Calculations on cubic Mg6O8Sn in Fm-3m, No. 225 with SevenNet-0 (machine-learned potential) yield a Voigt–Reuss–Hill shear modulus of 66.80 GPa, a Hill Young's modulus EH of 170.6 GPa, a C11 of 186.4 GPa, a C12 of 98.17 GPa, a C44 of 88.19 GPa and a Poisson's ratio (Voigt–Reuss–Hill average) of 0.277.

With DFT (PBEsol), we obtain for tetragonal Br4Cl2PdRb2 in I4/mmm, No. 139 a Voigt–Reuss–Hill shear modulus of 7.25 GPa, a Hill Young's modulus EH of 18.61 GPa, a C11 of 26.55 GPa, a C12 of 7.64 GPa and a C13 of 9.71 GPa.